Calculated properties

Calculations on Ta3NbC4 (Pm-3m) (spin-orbit: if heavy) with the Boltzmann equation for a metal (on r2SCAN's electron-phonon coupling, with PBEsol's spin-orbit correction) yield a phonon-limited resistivity at 300 K of 21.29 μΩ cm, a phonon-limited resistivity at 300 K along the best direction in r2SCAN, with any correction for spin-orbit coupling of 21.29 μΩ cm, a ratio of the highest to the lowest resistivity by direction in r2SCAN, with any correction for spin-orbit coupling of 1.00, a mean free path of electrons at 300 K in r2SCAN, with any correction for spin-orbit coupling of 3.5 nm, a Drude lifetime of the electrons at 300 K in r2SCAN, with any correction for spin-orbit coupling of 3.6 fs and a resistivity at 300 K of a square wire 8 nm wide in r2SCAN, with any correction for spin-orbit coupling of 26.0 μΩ cm.
Calculations on a NdCrOSeS(001) slab (C2/m) with DFT-r2SCAN yield a surface energy of 0.93 J/m².
Calculations on the (114) surface of AgCuHgSnTe4 (I-4) with r2SCAN+rVV10 yield a surface energy of 0.46 J/m².
With DFT-r2SCAN, we obtain for a ZrTi2N4(100) slab (Fd-3m) (remark: may be polar) a surface energy of 2.17 J/m².
Calculations on K2TlBi3 (P-3m1) with r2SCAN+rVV10 yield a volume of 38.6 Å³ per atom.
With r2SCAN+rVV10, we obtain for Dy2H4S (R-3m) (remark: 4f moments left out) a net moment of 0.00 μB per atom.
With DFT-r2SCAN, we obtain for Y2Sc3Se5 (R-3m) a phonon-limited resistivity at 300 K along the best direction in r2SCAN of 57.28 μΩ cm, a ratio of the highest to the lowest resistivity by direction in r2SCAN of 1.04, a phonon-limited resistivity at 77 K by Ziman's formula in r2SCAN of 12.27 μΩ cm, a rise of the phonon-limited resistivity with temperature at 300 K in r2SCAN of 0.345 % per K, a Drude lifetime of the electrons at 300 K in r2SCAN of 2.8 fs and a plasma energy in r2SCAN of 5.50 eV.
With Boltzmann equation in r2SCAN, we obtain for Cs3Al3OSe4S (P-1) (temperature: 300) a mean lattice thermal conductivity in r2SCAN at 300 K of 0.37 W/(m K), a lattice thermal conductivity in its worst direction at 300 K by the Boltzmann equation in r2SCAN of 0.19 W/(m K), a ratio of the best direction's lattice thermal conductivity to the worst's at 300 K by the Boltzmann equation in r2SCAN of 3.70, a mean width of the phonons, as a share of their frequency, at 300 K by the Boltzmann equation in r2SCAN of 5.80 % and a share of the lattice thermal conductivity that is tunnelling between modes at 300 K by the Boltzmann equation in r2SCAN of 41.00 %.
With DFT-r2SCAN, we obtain for imiterite (Ag2HgS2) (P2_1/c) a shear modulus of 13 GPa and a Young's modulus of 37 GPa.
Calculations on TiNb2Ga (P4_2/mmc) with DFT-r2SCAN yield an energy of formation of -0.27 eV per atom.
Calculations on Sc4AsS3 (I4/mmm) with DFT-r2SCAN yield a width of the hyperbolic range of photon energy of 0.00 eV, a chroma C* of 29, a lightness L* of 47, a redness a* of 29, a yellowness b* of -5 and a least plasma energy over polarisations of 5.07 eV.
With DFT-HSE06, we obtain for PtSnO4 (I41md) (temperature: 300) a lattice thermal conductivity in its best direction at 300 K by the Boltzmann equation in HSE06 of 48.09 W/(m K), a mean lattice thermal conductivity with one isotope of each element at 300 K by the Boltzmann equation in HSE06 of 36.59 W/(m K), a share of the heat-carrying phonons' scattering that is by four-phonon collisions at 300 K by the Boltzmann equation in HSE06 of 7.0 %, a free path beyond which half of the heat is carried at 300 K by the Boltzmann equation in HSE06 of 101.2 nm, a lattice thermal conductivity along a at 300 K by the Boltzmann equation in HSE06 of 29.27 W/(m K) and a lattice thermal conductivity along b at 300 K by the Boltzmann equation in HSE06 of 29.27 W/(m K).
Calculations on W3MoC3 (P6_3mc) with DFT-r2SCAN yield a root-mean-square Fermi velocity of 4.22 10⁵ m/s, a plasma frequency along a of 3.83 eV, a plasma frequency along b of 3.83 eV and a plasma frequency along c of 1.36 eV.
With DFT-r2SCAN, we obtain for Sr2Sn2V4WMoO22 (P1) a volume of 14.6 Å³ per atom.
With r2SCAN+DMFT at 600 K with no U on the anions, paramagnetic, at long wavelengths, we obtain for Nb6V3O11 (P1) a long-wave refractive index by DMFT of 3.29.
Calculations on TaOBr3 (P4_2/mnm) with DFT-r2SCAN yield a calculated least direct gap of 2.57 eV.
With Boltzmann equation in PET-MAD, on a structure that the potential relaxed and DFT didn't, we obtain for LaBO3 (P2_1/m) (temperature: 300) a mean lattice thermal conductivity at 300 K by the Boltzmann equation in a learned potential of 1.31 W/(m K), a lattice thermal conductivity in its best direction at 300 K by the Boltzmann equation in a learned potential of 1.48 W/(m K), a lattice thermal conductivity in its worst direction at 300 K by the Boltzmann equation in a learned potential of 1.03 W/(m K), a ratio of the best direction's lattice thermal conductivity to the worst's at 300 K by the Boltzmann equation in a learned potential of 1.43, a mean lattice thermal conductivity with one isotope of each element at 300 K by the Boltzmann equation in a learned potential of 1.32 W/(m K) and a mean width of the phonons, as a share of their frequency, at 300 K by the Boltzmann equation in a learned potential of 3.90 %.
With DFT-r2SCAN, we obtain for TiSnF6 (Cc) a net moment of 0.00 μB per atom.
Calculations on CdZn3Te4 (I-42m) (carriers: electrons) with PBEsol, with HSE06's band energies yield an electron mobility from full matrix elements, along the best axis of 1300 cm²/(V s), an electron mobility in the basal plane, where the crystal is tetragonal, trigonal or hexagonal of 1300 cm²/(V s), an electron mobility along c, where the crystal is tetragonal, trigonal or hexagonal of 1300 cm²/(V s), a weighted electron mobility, the mobility times the density-of-states mass to the power 3/2 of 49 cm²/(V s), a momentum relaxation time of electrons of 89 fs and a size of the Seebeck coefficient with 10¹⁸ electrons per cm³, by that model of 200 μV/K.
With DFT-r2SCAN, we obtain for Li3Mn5Ni5Ge5 (C2) an energy of formation of -0.34 eV per atom.
With r2SCAN+rVV10, we obtain for a Cs2TeSe2(110) slab (Cmc2_1) a surface energy of 0.27 J/m².
With DFT-r2SCAN, we obtain for hexagonal RhB a shear modulus of 114 GPa and a Young's modulus of 304 GPa.
Calculations on a SrCu4Sn2(101) slab (I4/mcm) with DFT-r2SCAN yield a surface energy of 0.97 J/m².
Calculations on GeSi (R-3m) with DFT-r2SCAN yield a density of 3.91 g/cm³, an energy above competing phases of 14 meV/atom and a cohesive energy of 4.26 eV/atom.
Calculations on RbGe3As3 (Pnma) (temperature: 300, bands: hse06, carriers: holes, doping: 19) with strained cells' stresses (r2SCAN) yield a longitudinal modulus, as AMSET was given it of 41 GPa.
With DFT-r2SCAN, we obtain for a LaHg3P3(10-10) slab (P6_3/mmc) a surface energy of 0.48 J/m².
Calculations on La3AlTiS7 (P6_3) with r2SCAN with independent particles and HSE06's gap, at long wavelengths yield a long-wave birefringence by independent particles of 0.877 and a long-wave refractive index by independent particles of 2.83.
With DFT-r2SCAN, we obtain for AlSbO4 (P-42_1m) (gap: G0W0, wavelength: 589, thickness: 500) a calculated Kane energy of the transition across the least direct gap of 0.00 eV.
Calculations on Mg17CoO18 (P-3m1) with r2SCAN+U yield an energy of formation of -2.95 eV per atom.
With r2SCAN+U, we obtain for V2Mo3O14 (Pna2_1) (remark: without LO-TO splitting) a top optical phonon of 1031 cm⁻¹.
With r2SCAN+U, we obtain for FeV2O6 (C2/c) a volume of 13.7 Å³ per atom.
With DFT-r2SCAN, we obtain for NaBa3O2 (Pmmn) (wavelength: 633, thickness: 10) a redness a* of -2, a yellowness b* of 34, a chroma C* of 34, a share of sunlight that a flat surface absorbs of 59 %, a transmittance of daylight through a film 10 nm thick of 77 % and a width of the hyperbolic range of photon energy of 0.01 eV.